Within HSEsol, In$_6$SbAs$_5$ (space group No. 157) (remark: doubtful: it includes the strain energy of another functional's geometry) is found to have a ΔH$_{mix}$ relative to InSb (P63mc) and InAs (P63mc) of 7.712 meV/atom.